DFT results

* Sc4GeS3, (100) film, about 8 Å thick: DFT-r2SCAN workfunction 3.22 eV
* CsGdCdSe3 in Cmcm, Ga substituting for Cd, 1 in 6: DFT-HSE06 computed max. energy gap near EF 2.642 eV, net magnetic moment of the simulation cell (spin only) 41 μ_B, maximum atom-resolved spin moment 6.865 μ_B [measured: undoped CsGdCdSe3 (Cmcm): band gap = 2.54 eV (single crystal, (001) face)]
* V2MoAl in Ama2: DFT (LDA) average DOS within approximately ±0.4 eV of the Fermi level 1.167 states/eV per atom
* HfAu2Al in Fm-3m: vdW-DF2 average DOS within approximately ±0.4 eV of the Fermi level 0.361 states/eV per atom
* Fe2CoNi3 in Cmmm: DFT-r2SCAN V/N 11.0 Å³ per atom
* HfFe5B2 in Immm, Ni_Fe (9-fold site), 1 in 15: DFT-PBEsol average DOS within approximately ±0.4 eV of the Fermi level 0.735 states/eV per atom, spin polarisation near the Fermi level -24.78 %, net magnetic moment of the simulation cell (spin only) 24.18 μ_B, maximum atom-resolved spin moment 1.807 μ_B
* Ni5Ga2Si in I4/mmm: SevenNet-0 (machine-learned potential) V/N 11.6 Å³ per atom
* 1T-TaTe2 in P-3m1, sheet, 4 layers: r2SCAN+D3(BJ) cleavage energy Ecl 0.45 J m⁻²
* PtNi3CuAl3 in P4mm, Rh_Pt, 1 in 4: DFT (LDA) (remark: doubtful: it includes the strain energy of another functional's geometry) ΔE_sub 0.14 eV
* ZrTiB4 in P6/mmm, (11-20) slab, 9.3 Å film: HSE12s average DOS within approximately ±0.2 eV of the Fermi level 0.339 states/eV per atom
* CrB4 in Pnnm, (001) surface, 7.1 Å film: DFT-r2SCAN nearest-neighbor distance averaged over all atoms 1.760 Å, vertical distance between the film's topmost and bottommost nuclei 5.477 Å, separation of the closest pair of atoms 1.652 Å
* Ti5O in C2/c: r2SCAN+rVV10 average DOS within approximately ±0.4 eV of the Fermi level 0.753 states/eV per atom
* BaRh4Sn6 in I-42m, (001) slab, 14.4 Å film: DFT (LDA) workfunction 4.32 eV
* Sc2Ti2SiGe in Imma: DFT-PBEsol formation enthalpy -0.75 eV per atom
* SrZn, (001) film, about 12 Å thick: DFT-PBEsol average DOS within approximately ±0.2 eV of the Fermi level 0.914 states/eV per atom
* K2NbCl2Br4 in C2/m: DFT-PBEsol formation enthalpy -1.49 eV per atom
* Sr4Cu2Al3 in C2/m, (010) slab, 6.0 Å film: DFT (LDA) workfunction 1.91 eV
* GaAlO2 in R-3m, N_O, 1 in 14: DFT-PBEsol ΔE_sub 4.38 eV
* Ca2InBi5 in I4/mmm, neutral Ca-on-Bi antisite (next to 6 Bi, 4 Ca and 2 In), 32-atom cell, from the pure elements: SevenNet-0 (machine-learned potential) formation energy -1.15 eV
* Zr3AlC in Cmcm, Hf_Zr (15-fold site), 1 in 18: DFT-r2SCAN lattice parameter a 3.406 Å, b lattice parameter 11.66 Å, c-axis lattice parameter 9.145 Å, average distance from the dopant site to its 2 nearest neighbors 2.264 Å, atomic volume change ΔΩ/Ω0 -0.310 %
* Cs2PdI2Cl4 in I4/mmm: TM computed minimum direct band gap 1.420 eV
* Mg5CuNi2O8 in P4/mmm: DFT-PBEsol average DOS within approximately ±0.4 eV of the Fermi level 0.227 states/eV per atom, spin polarisation near the Fermi level -4.59 %, maximum atom-resolved spin moment 1.387 μ_B
* BaMg2Ag4Zn in R-3m, (11-20) slab, 6.9 Å film: DFT-HSE06 computed Eg 0.00 eV
* beta-PbO2 in P42/mnm, Re substituting for Pb, 1 in 8: DFT-r2SCAN lattice parameter a 5.012 Å, c-axis lattice parameter 3.424 Å, average distance from the dopant site to its 6 nearest neighbors 1.927 Å, atomic volume change ΔΩ/Ω0 1.614 %